First-principles data

* Ni5Si (Pmmn), (010) surface, 10.9 Å film: DFT-PBEsol density of states within about 0.2 eV of the Fermi level 1.279 states/eV per atom, spin polarisation near the Fermi level -36.16 %, largest spin moment on one atom 0.289 μB
* hafnium titanium silicide (HfTi₂Si₂) (P4/mbm), (100) surface plane, slab thickness = 6.9 Å: DFT-HSE06 density of states within about 0.2 eV of the Fermi level 0.823 states/eV per atom
* manganese diantimonide(001) slab (Pa3̄), slab thickness = 9.7 Å: DFT-HSE06 density of states within about 0.2 eV of the Fermi level 0.395 states/eV per atom, spin polarisation near the Fermi level -13.77 %, largest spin moment on one atom 3.866 μB
* manganese aluminum, (100) film, ~8 Å thick, indexed on the ordered crystal's axes, outermost Al replaced by Sn: DFT-r2SCAN density of states within about 0.2 eV of the Fermi level 0.594 states/eV per atom, spin polarisation near the Fermi level -34.26 %, largest spin moment on one atom 3.681 μB